Q: What does transition-state theory on r2SCAN+rVV10 give for the etch step *Ga + *SbH2 + HF(g) → *Ga-F + SbH3(g) (HF turning SbH2 into SbH3; once the site has reacted with 2 HF) on bare GaSb(110) (1.58 nm² cell) (remark: not checked against measurements; a higher saddle may lie on the way; the products lie above the transition state; the reference surface relaxed to a lower form)?
A: The log10 of the rate per vacant site in s⁻¹ for barrier crossing from the gas phase, 1 Torr and 25 °C is -1.5, the log10 of the rate per vacant site in s⁻¹ for barrier crossing from the gas phase, 1 Torr and 250 °C is 0.1, the log10 of the rate per vacant site in s⁻¹ for barrier crossing from the gas phase, 1 Torr and 600 °C is 1.0, the log10 k_ads→TS (s⁻¹) at 25 °C, adsorbed state as reactant is 0.2, the log10 k_ads→TS (s⁻¹) at 250 °C, adsorbed state as reactant is 5.2 and the log10 k_ads→TS (s⁻¹) at 600 °C, adsorbed state as reactant is 7.9.

Q: What does transition-state theory on HSE06-D3(BJ)//r2SCAN+rVV10 with a CCSD(T) cluster correction give for the reaction O-H* + SiF4 → O-SiF3* + HF (first ligand exchange) on α-cristobalite SiO2(101) with 4.9 single silanols per nm² (1.63 nm² cell) (remark: r2SCAN+rVV10 missed its lab check on barriers)?
A: The base-10 logarithm of the forward reaction rate (s⁻¹ per vacant site) for the gaseous reactant at 1 Torr and 100 °C is -8.8, the base-10 logarithm of the forward reaction rate (s⁻¹ per vacant site) for the gaseous reactant at 1 Torr and 200 °C is -6.8, the base-10 logarithm of the forward reaction rate (s⁻¹ per vacant site) for the gaseous reactant at 1 Torr and 300 °C is -5.5, the base-10 logarithm of the forward reaction rate (s⁻¹ per vacant site) for the gaseous reactant at 1 Torr and 400 °C is -4.6, the log10 surface reaction rate constant (s⁻¹, from the adsorbed state, 100 °C) is -1.6 and the log10 surface reaction rate constant (s⁻¹, from the adsorbed state, 200 °C) is 1.0.

Q: What does transition-state theory on RPBE//r2SCAN+rVV10 give for the ligand transfer F* + SiF2Cl2 → Cl* + SiF3Cl, which hands Cl to a top Zn atom (originally bonded to 4 F and 1 O) on fluorinated w-ZnO(10-10) (11.9 F/nm²) (surface area of 1.34 nm² per cell) (remark: r2SCAN+rVV10 missed its lab check on barriers; the surface is metastable, as it has a lower form)?
A: The log10 of the rate per vacant site in s⁻¹ for barrier crossing from the gas phase, 1 Torr and 150 °C is -12.7, the log10 of the rate per vacant site in s⁻¹ for barrier crossing from the gas phase, 1 Torr and 250 °C is -10.2 and the log10 of the rate per vacant site in s⁻¹ for barrier crossing from the gas phase, 1 Torr and 350 °C is -8.4.

Task: estimate the transition-state theory on ωB97M-V//r2SCAN+rVV10 result for the reaction SiH4(g) → SiH3* + H* (dissociative adsorption; SiH3 goes to the Sb atom and H to the In atom) at two bonded surface atoms (bare In and bare Sb) on clean InSb(110) (1.80 nm² cell) (remark: r2SCAN+rVV10 missed its lab check on barriers).
Answer: log₁₀ of the rate of crossing the barrier from the gas, per free site, in s⁻¹, at p = 1 Torr and T = 300 °C -8.0, log₁₀ of the rate of crossing the barrier from the gas, per free site, in s⁻¹, at p = 1 Torr and T = 400 °C -6.3, log₁₀ of the rate of crossing the barrier from the gas, per free site, in s⁻¹, at p = 1 Torr and T = 500 °C -5.1, log10 k_ads→TS (k in s⁻¹) at 300 °C -1.7, log10 k_ads→TS (k in s⁻¹) at 400 °C 0.3 and log10 k_ads→TS (k in s⁻¹) at 500 °C 1.8

Q: What does transition-state theory on ωB97M-V//r2SCAN+rVV10 give for the reaction H(g) + F* → HF(g) (abstraction by a radical) at a surface C atom on diamond(001)-2×1, otherwise covered with H (adjacent C-H group, surface supercell of 1.01 nm²) (remark: r2SCAN+rVV10 missed its lab check on barriers)?
A: The log₁₀ of the rate of crossing the barrier from the gas, per free site, in s⁻¹, at p = 1 Torr and T = 700 °C is -0.6, the log₁₀ of the rate of crossing the barrier from the gas, per free site, in s⁻¹, at p = 1 Torr and T = 900 °C is 0.5 and the log₁₀ of the rate of crossing the barrier from the gas, per free site, in s⁻¹, at p = 1 Torr and T = 1100 °C is 1.3.

Q: What does transition-state theory on rev-vdW-DF2//r2SCAN+rVV10 give for the reaction Ge2H6(g) + H* → GeH3* + GeH4(g) (exchange with a surface group; the molecule's Ge atom gives one of its own H atoms to the leaving group, and takes the surface's) at a surface Ge atom on Ge(111) surface with H termination (A = 1.25 nm² per surface cell) (remark: not checked against measurements)?
A: The log₁₀ of the rate of crossing the barrier from the gas, per free site, in s⁻¹, at p = 1 Torr and T = 300 °C is -7.1, the log₁₀ of the rate of crossing the barrier from the gas, per free site, in s⁻¹, at p = 1 Torr and T = 400 °C is -5.5, the log₁₀ of the rate of crossing the barrier from the gas, per free site, in s⁻¹, at p = 1 Torr and T = 500 °C is -4.4, the log10 k_ads→TS (k in s⁻¹) at 300 °C is 1.9 and the log10 k_ads→TS (k in s⁻¹) at 400 °C is 3.6.

Q: What does transition-state theory on ωB97M-V//r2SCAN+rVV10 give for the ligand transfer F* + SiCl4 → Cl* + SiFCl3, which hands Cl to the added Zr atom (originally bonded to 6 F; already with 1 Cl in place of as many F) on β-phase ZrF4(100) with a single added ZrF4 unit (surface area of 1.54 nm² per cell) (remark: r2SCAN+rVV10 missed its lab check on barriers)?
A: The log10 of the rate per vacant site in s⁻¹ for barrier crossing from the gas phase, 1 Torr and 150 °C is -2.8, the log10 of the rate per vacant site in s⁻¹ for barrier crossing from the gas phase, 1 Torr and 250 °C is -2.3, the log10 of the rate per vacant site in s⁻¹ for barrier crossing from the gas phase, 1 Torr and 350 °C is -1.9, the log10 k_ads→TS (s⁻¹) at 150 °C, adsorbed state as reactant is 1.8, the log10 k_ads→TS (s⁻¹) at 250 °C, adsorbed state as reactant is 3.6 and the log10 k_ads→TS (s⁻¹) at 350 °C, adsorbed state as reactant is 4.8.

Q: What does transition-state theory on HSE06-D3(BJ)//r2SCAN+rVV10 give for the ligand transfer F* + SiCl2(CH3)2 → Cl* + SiFCl(CH3)2, which hands Cl to a top Ca atom (originally bonded to 7 F) on (111)-oriented CaF2 surface (surface area of 1.52 nm² per cell) (remark: r2SCAN+rVV10 missed its lab check on barriers; a lower path may exist)?
A: The log10 of the rate per vacant site in s⁻¹ for barrier crossing from the gas phase, 1 Torr and 150 °C is 0.6, the log10 of the rate per vacant site in s⁻¹ for barrier crossing from the gas phase, 1 Torr and 250 °C is 0.5, the log10 of the rate per vacant site in s⁻¹ for barrier crossing from the gas phase, 1 Torr and 350 °C is 0.4, the log10 k_ads→TS (s⁻¹) at 150 °C, adsorbed state as reactant is 6.1, the log10 k_ads→TS (s⁻¹) at 250 °C, adsorbed state as reactant is 7.1 and the log10 k_ads→TS (s⁻¹) at 350 °C, adsorbed state as reactant is 7.9.

Task: estimate the transition-state theory on rev-vdW-DF2//r2SCAN+rVV10 result for the etch step PF3(g) → F (on 2 Zr) + PF2 (on 1 O and 1 Zr), with the surface's Zr-O parted (PF3 breaking its P-F bond) on bare m-ZrO2(001) surface (surface area of 1.07 nm² per cell) (remark: not checked against measurements; the surface is metastable, as it has a lower form).
Answer: log10 of the rate per vacant site in s⁻¹ for barrier crossing from the gas phase, 1 Torr and 600 °C 3.8, log10 k_ads→TS (s⁻¹) at 25 °C, adsorbed state as reactant 11.0, log10 k_ads→TS (s⁻¹) at 250 °C, adsorbed state as reactant 11.5 and log10 k_ads→TS (s⁻¹) at 600 °C, adsorbed state as reactant 11.8

Q: What does transition-state theory on r2SCAN+rVV10 give for the reaction O-SnBr3* + H2O → O-SnBr2(OH)* + HBr (co-reactant's ligand exchange; following O-H* + SnBr4 → O-SnBr3* + HBr; the grafted Sn is bonded to one O and one OH of the surface) on hydroxylated In2O3 (bixbyite) (111), 3.4 bridging OH/nm^2 (A = 1.78 nm² per surface cell) (remark: this method missed its lab check on barriers; a higher saddle may lie on the way; a lower path may exist; the barrier may be largely the molecule's release from another site; the products lie above the transition state)?
A: The log₁₀ of the rate of crossing the barrier from the gas, per free site, in s⁻¹, at p = 1 Torr and T = 300 °C is -0.3, the log₁₀ of the rate of crossing the barrier from the gas, per free site, in s⁻¹, at p = 1 Torr and T = 400 °C is 0.2, the log10 k_ads→TS (k in s⁻¹) at 100 °C is -5.3, the log10 k_ads→TS (k in s⁻¹) at 200 °C is -1.3, the log10 k_ads→TS (k in s⁻¹) at 300 °C is 1.4 and the log10 k_ads→TS (k in s⁻¹) at 400 °C is 3.3.

Q: What does transition-state theory on ωB97M-V//r2SCAN+rVV10 give for the reaction GeH4(g) + NH2* → NH(GeH3)* + H2(g) (exchange with a surface group; the two bonds swap partners) at a surface Ga atom on otherwise H-covered GaN(0001) (H on three top atoms in four, a neighbouring Ga bears H, 1.05 nm² cell) (remark: not checked against measurements; the surface rearranged as it relaxed)?
A: The log₁₀ of the rate of crossing the barrier from the gas, per free site, in s⁻¹, at p = 1 Torr and T = 700 °C is 1.7, the log₁₀ of the rate of crossing the barrier from the gas, per free site, in s⁻¹, at p = 1 Torr and T = 900 °C is 1.9, the log₁₀ of the rate of crossing the barrier from the gas, per free site, in s⁻¹, at p = 1 Torr and T = 1100 °C is 2.1, the log10(k/s⁻¹) from an intermediate at 700 °C is 5.0, the log10(k/s⁻¹) from an intermediate at 900 °C is 6.3 and the log10(k/s⁻¹) from an intermediate at 1100 °C is 7.3.

Task: estimate the transition-state theory on rev-vdW-DF2//r2SCAN+rVV10 result for the reaction SnH4(g) → SnH3* + H* (dissociative adsorption; SnH3 goes to the Sn atom and H to the Ge atom) at the two atoms of one dimer (bare Ge and bare Sn) on clean Ge(001) 2×1 (A = 2.56 nm² per surface cell) (remark: r2SCAN+rVV10 missed its lab check on barriers; one fragment hasn't reached its own site).
Answer: log₁₀ of the rate of crossing the barrier from the gas, per free site, in s⁻¹, at p = 1 Torr and T = 300 °C 4.0, log₁₀ of the rate of crossing the barrier from the gas, per free site, in s⁻¹, at p = 1 Torr and T = 400 °C 3.8, log₁₀ of the rate of crossing the barrier from the gas, per free site, in s⁻¹, at p = 1 Torr and T = 500 °C 3.7, log10 k_ads→TS (k in s⁻¹) at 300 °C 10.4, log10 k_ads→TS (k in s⁻¹) at 400 °C 10.6 and log10 k_ads→TS (k in s⁻¹) at 500 °C 10.8

Task: estimate the transition-state theory on HSE06-D3(BJ)//r2SCAN+rVV10 result for the reaction H2S(g) → SH* + H* (dissociative adsorption; SH goes to the Ga atom and H to the As atom) at two bonded surface atoms (bare Ga and bare As) on adsorbate-free GaAs(111)A in its (2×2) phase (A = 1.66 nm² per surface cell) (remark: r2SCAN+rVV10 missed its lab check on barriers).
Answer: log₁₀ of the rate of crossing the barrier from the gas, per free site, in s⁻¹, at p = 1 Torr and T = 400 °C 0.7, log₁₀ of the rate of crossing the barrier from the gas, per free site, in s⁻¹, at p = 1 Torr and T = 550 °C 1.1, log₁₀ of the rate of crossing the barrier from the gas, per free site, in s⁻¹, at p = 1 Torr and T = 700 °C 1.3, log10 k_ads→TS (k in s⁻¹) at 400 °C 7.1, log10 k_ads→TS (k in s⁻¹) at 550 °C 7.9 and log10 k_ads→TS (k in s⁻¹) at 700 °C 8.5

Task: estimate the transition-state theory on HSE06-D3(BJ)//r2SCAN+rVV10 with a ωB97M-V cluster correction result for the etch step (*Si)GeH2Cl + H2O(g) → *SiH + GeH2Cl(OH)(g) (H2O breaking the last Ge-Si back bond) on Si(111), with one H on each top Si atom (1.15 nm² cell) (remark: r2SCAN+rVV10 missed its lab check on barriers; a lower path may exist).
Answer: base-10 logarithm of the reaction rate in s⁻¹ per unoccupied site, starting from the gaseous reactant at 1 Torr and 25 °C -26.8, base-10 logarithm of the reaction rate in s⁻¹ per unoccupied site, starting from the gaseous reactant at 1 Torr and 250 °C -14.4, base-10 logarithm of the reaction rate in s⁻¹ per unoccupied site, starting from the gaseous reactant at 1 Torr and 600 °C -7.7, log10 of the elementary-step rate constant in s⁻¹ from the adsorbed state at T = 25 °C -21.3 and log10 of the elementary-step rate constant in s⁻¹ from the adsorbed state at T = 250 °C -7.8

Task: estimate the transition-state theory on rev-vdW-DF2//r2SCAN+rVV10 result for the reaction O-SiH2(NHtBu)* + H2O → O-SiH2(OH)* + tBuNH2 (co-reactant's ligand exchange; following O-H* + SiH2(NHtBu)2 → O-SiH2(NHtBu)* + tBuNH2; the grafted Si is bonded to two O of the surface) on hydroxylated (-111) surface of monoclinic HfO2, bearing 2.3 terminal and 2.3 bridging OH groups per square nanometre (A = 1.31 nm² per surface cell) (remark: r2SCAN+rVV10 missed its lab check on barriers; a higher saddle may lie on the way; the barrier may be largely the molecule's release from another site).
Answer: log₁₀ of the rate of crossing the barrier from the gas, per free site, in s⁻¹, at p = 1 Torr and T = 300 °C -4.5, log₁₀ of the rate of crossing the barrier from the gas, per free site, in s⁻¹, at p = 1 Torr and T = 400 °C -3.5, log10 k_ads→TS (k in s⁻¹) at 100 °C -12.2, log10 k_ads→TS (k in s⁻¹) at 200 °C -6.8, log10 k_ads→TS (k in s⁻¹) at 300 °C -3.3 and log10 k_ads→TS (k in s⁻¹) at 400 °C -0.9

Task: estimate the transition-state theory on r2SCAN+rVV10 result for the etch step CHF3(g) → CHF2 (on 1 Al and 1 O) + F (on 1 Al) (CHF3 breaking its C-F bond) on bare α-Al2O3(1-102) (1.22 nm² cell) (remark: not checked against measurements).
Answer: base-10 logarithm of the reaction rate in s⁻¹ per unoccupied site, starting from the gaseous reactant at 1 Torr and 250 °C -4.7, base-10 logarithm of the reaction rate in s⁻¹ per unoccupied site, starting from the gaseous reactant at 1 Torr and 600 °C -2.2, log10 of the elementary-step rate constant in s⁻¹ from the adsorbed state at T = 25 °C -10.5, log10 of the elementary-step rate constant in s⁻¹ from the adsorbed state at T = 250 °C -0.6 and log10 of the elementary-step rate constant in s⁻¹ from the adsorbed state at T = 600 °C 4.8